First-principles data

According to LDA, ordered In0.5Ga0.5Bi in R3m, #160 ((0001)-plane biaxial strain: +1.6%, cell clamped out of plane) has an electronic DOS in a window of about ±0.2 eV centered on the Fermi energy of 0.133 states/eV per atom and a half-trace of the in-plane stress tensor (compression negative) of 1.450 GPa.
At the PBEsol level, YFeS3 in Pm-3m, #221 shows an electronic DOS in a window of about ±0.2 eV centered on the Fermi energy of 0.860 states/eV per atom, a spin polarisation in the vicinity of the Fermi level of -69.61 % and a largest local magnetic moment (spin contribution) of 2.176 μ_B.
At the PBE level, TiIrPd2Si4 in Pm, #6 (+2% (001) biaxial strain) shows an electronic DOS in a window of about ±0.2 eV centered on the Fermi energy of 0.303 states/eV per atom.
According to r2SCAN, NiGa2O4 in I4/mmm, #139 has an electronic DOS in a window of about ±0.2 eV centered on the Fermi energy of 0.129 states/eV per atom, a spin polarisation in the vicinity of the Fermi level of 63.25 % and a largest local magnetic moment (spin contribution) of 1.409 μ_B.
According to PBEsol, Co5Pd2 in C2/m, #12 (+1.5% (100) biaxial strain) has an electronic DOS in a window of about ±0.2 eV centered on the Fermi energy of 1.075 states/eV per atom, a spin polarisation in the vicinity of the Fermi level of -72.27 %, a largest local magnetic moment (spin contribution) of 1.801 μ_B and a half-trace of the in-plane stress tensor (compression negative) of 5.376 GPa.
At the PBEsol level, Zr2N in P42/mnm shows an electronic DOS in a window of about ±0.2 eV centered on the Fermi energy of 0.515 states/eV per atom.
According to SCAN, B1 ScS has an electronic DOS in a window of about ±0.2 eV centered on the Fermi energy of 0.513 states/eV per atom and an average Fermi velocity of 7.543 10⁵ m/s.
According to SCAN, SnPb3C2Ge2 in P3m1, #156 has an electronic DOS in a window of about ±0.2 eV centered on the Fermi energy of 0.341 states/eV per atom.